* CaBi2Se4 (R-3m, no. 166): HSE06 with spin-orbit coupling calculated electronic band gap 0.56 eV
* KNaSbOF5 (P4212, no. 90), (001) face: DFT-r2SCAN surface formation energy 0.13 J/m²
* Mo3Ga2C (P4132, no. 213), (110) face: RPBE ΔE_ads of undissociated H2O at the RPBE level -0.59 eV
* Sr4H2O3 (R-3m, no. 166): DFT-r2SCAN E_f -2.09 eV atom⁻¹